First-principles data

Task: estimate the r²SCAN ΔSCF on r²SCAN+rVV10 geometries result for a C atom (bonded to 3 H and C) of intact adsorbed Pt(MeCp)Me3 on pristine Mo(110) (at a coverage of 0.89/nm²) (remark: not checked against measurements; partly dissociated, with a bond stretched by over 18%).
Answer: core-level C 1s binding-energy shift (relative to C bonded to 3 H and C in gaseous Pt(MeCp)Me3, after adding the adsorbate-free surface's work function) -1.13 eV, initial-state part of the C 1s shift (relative to C bonded to 3 H and C in gaseous Pt(MeCp)Me3, after adding the adsorbate-free surface's work function) 1.27 eV and final-state (screening) part of the C 1s shift (relative to C bonded to 3 H and C in gaseous Pt(MeCp)Me3, after adding the adsorbate-free surface's work function) -2.40 eV

Q: What does G0W0@ωB97X-D3(BJ)//ωB97X-D3(BJ) give for gaseous GeCl3(OEt) (name: trichloro(ethoxy)germane)?
A: The vertical ionization energy from occupied level 13 (counted from the HOMO, degenerate levels as one) is 18.6 eV.

Q: What does r2SCAN meta-GGA give for an extra Ni atom in hydrogenated amorphous silicon carbonitride (SiCN:H) with 39% H (charge 0, mean over cells) (remark: not checked against measurements; the glass is a bond-switching model)?
A: The barrier to diffuse 10 Å from its lowest-energy site is 1.82 eV.

Q: What does r²SCAN+rVV10 give for one N2 molecule in amorphous Nb2O5 (at one cell's lowest site, centred 2.77 Å from the nearest atom of the undisturbed glass, closest contact N to Nb 2.60 Å, at rest) (remark: a learned potential made the glass)?
A: The ω_harm of the guest (highest mode, fixed host) is 2510 cm-1, the harmonic wavenumber ν̃ of the 2nd highest guest mode in a rigid glass matrix is 230 cm-1, the 3rd largest harmonic wavenumber of the guest species with the host immobilized is 190 cm-1, the 4th highest harmonic normal-mode frequency of the gas species with the glass network fixed is 140 cm-1, the 5th highest harmonic normal-mode frequency of the gas species with the glass network fixed is 100 cm-1 and the 6th highest harmonic normal-mode frequency of the gas species with the glass network fixed is 80 cm-1.

Q: What does r²SCAN+rVV10 give for antipolar o-HfO2 (Pbca) with 3.12% of cation sites occupied by Ca and 6.25% by Ta (unstressed, disorder represented by a single Hf29Ta2CaO64 quasirandom cell) (remark: not checked against measurements)?
A: The smallest of the three pseudocubic lattice parameters is 4.991 angstrom, the intermediate pseudo-cubic cell parameter is 5.050 angstrom and the maximum pseudocubic lattice parameter is 5.219 angstrom.

Q: What does r²SCAN+rVV10 give for the ligand transfer F* + SOCl2 → Cl* + SOFCl, which hands Cl to a top Al atom (originally bonded to 6 F) on 6-coordinate surface site on α-AlF3(01-12) (1.92 nm² surface cell)?
A: The ΔZPE of adsorption before reaction is 0.05 eV and the ZPE correction to the reaction energy (separated reactants → separated products) is 0.00 eV.

Q: What does PBEsol on rescaled r²SCAN geometries give for a free-standing 5 nm thick (111) film of Au (Fm-3m) (21 atomic layers, 300 K, current along [10-1]) (remark: not checked against measurements)?
A: The Sharvin conductance per width GSh/W at a Fermi-level offset of -0.2 eV is 56.8 G₀/nm, the Sharvin conductance per width GSh/W at a Fermi-level offset of -0.1 eV is 57.2 G₀/nm, the Sharvin conductance per width GSh/W at a Fermi-level offset of +0.1 eV is 58.4 G₀/nm and the Sharvin conductance per width GSh/W at a Fermi-level offset of +0.2 eV is 58.8 G₀/nm.

Task: estimate the r²SCAN ΔSCF on r²SCAN+rVV10 geometries result for an F atom (in F2S, which has no bond to the surface; bonded to S; one of 2 alike) of reacted SF4 (split into F2S (with no bond to the surface) and 2 × F (on Si)) on Si(100)-(2×1), with one OH and one H on each dimer, and every OH on the same side of the row (coverage 0.85 per nm²) (remark: not checked against measurements; the surface is metastable, as it has a lower form; other products may be lower).
Answer: ΔEIS(F 1s) relative to F bonded to S in gaseous SF4, averaged over 4 such F atoms -0.18 eV

Q: What does r2SCAN meta-GGA give for an O atom (bonded to 2 In and 2 Zn; 2.99 Å from the defect) at an O vacancy (charge 0; the missing O was bonded to 4 In; nearest metals In at 1.8 Å, In at 1.9 Å, In at 1.9 Å, In at 3.6 Å and In at 3.7 Å) in amorphous In-Ga-Zn-O (In:Ga:Zn = 5:1:3) (remark: not checked against measurements; a learned potential made the glass; with the core hole its sign may differ)?
A: The ΔEB(O 1s, initial state) with respect to the pristine-film O average is -0.04 eV and the initial-state ΔBE(O 1s) vs. the same atom without the defect is 0.03 eV.

Task: estimate the harmonic transition-state theory on rev-vdW-DF2 result for the dissociation of adsorbed CH3CH(CH3)OH into CH3C(CH3)OH* and H* on Ru(0001) bearing 1.3 1,5-cyclooctadiene per nm² (1.59 nm² cell, cod: 1,5-cyclooctadiene) (remark: this method missed its lab check on clean surfaces' barriers; may be too fast, as any rise to the separated fragments isn't counted).
Answer: log10 of the forward rate constant in s⁻¹ at 200 °C 5.0, log10 of the forward rate constant in s⁻¹ at 300 °C 6.3 and log10 of the forward rate constant in s⁻¹ at 400 °C 7.2

Task: estimate the HSE06//r²SCAN+rVV10 result for the removal of one surface atom as SiCl4(g) on restructured a-SiO2 terminated by free OH after adsorption of 4.1 HCl molecules per nm² (1.45 nm² surface cell) (remark: not checked against measurements; a rebuilt layer, which a real surface needn't reach; an upper bound; one patch of a glass that a learned potential made).
Answer: E_rem, lowest value among the sites found, any ligands sourced from the surface 0.70 eV

Q: What does ωB97M-V//ωB97X-D3(BJ) give for the gas-phase oxidative addition Ir(hfac)(CO)2 + NH3 → IrH(hfac)(NH2)(CO)2 (hfac: hexafluoroacetylacetonate) (remark: this method missed its lab check on transition metals' reaction enthalpies)?
A: The enthalpy change of the reaction at 298 K is 43.3 kJ/mol, the reaction free energy ΔG at 100 °C and 1 bar is 99.1 kJ/mol, the reaction free energy ΔG at 200 °C and 1 bar is 114.1 kJ/mol, the reaction free energy ΔG at 300 °C and 1 bar is 128.9 kJ/mol and the reaction free energy ΔG at 400 °C and 1 bar is 143.4 kJ/mol.

Q: What does RPBE//r²SCAN+rVV10 give for the etch step (*C)2(*CH)CH + CH3(g) → (*C)2(*CH)C• + CH4(g) (CH3• taking H) on H-terminated diamond(100)-(2×1), one H per dimer atom (1.01 nm² surface cell) (remark: r2SCAN+rVV10 missed its lab check on barriers; semilocal DFT tends to lower or remove radicals' barriers)?
A: The Ea (from the adsorbed state) is 0.51 eV, the energy of the transition state with respect to the infinitely separated reactants is 0.53 eV and the transition-state energy relative to the adsorbed products is 0.69 eV.

Q: What does ωB97X-D3(BJ) give for the transition state for gas-phase oxidative addition of CH3OH to IrH(CO)3 to give IrH2(CH3O)(CO)3 (singlet-state reaction)?
A: The absolute frequency of the imaginary mode is 1416 cm-1 and the Hirshfeld partial charge summed over the first reactant's atoms is 0.11 e.

Q: What does PW6B95-D3(BJ)//ωB97X-D3(BJ) give for the product complex of the gas-phase abstraction Ru(CH3)Cp(CO)2 + O → Ru(CH2)Cp(CO)2 + OH (triplet state) (remark: not checked against measurements)?
A: The relative enthalpy ΔH at 298 K (isolated reactants taken as zero) is -43.7 kJ/mol.

Q: What does LAK on r²SCAN geometries give for an O atom (bonded to 2 In and 1 Ga; 3.36 Å from the defect) at interstitial H (charge +1; as a hydroxyl; nearest metals Zn at 2.4 Å, Ga at 2.5 Å, In at 2.6 Å, In at 2.8 Å and In at 2.9 Å) in amorphous In-Ga-Zn-O (In:Ga:Zn = 4:1:1) (remark: such values missed their lab check; a learned potential made the glass)?
A: The C_Q (e²qQ/h) of ¹⁷O is 5.22 MHz.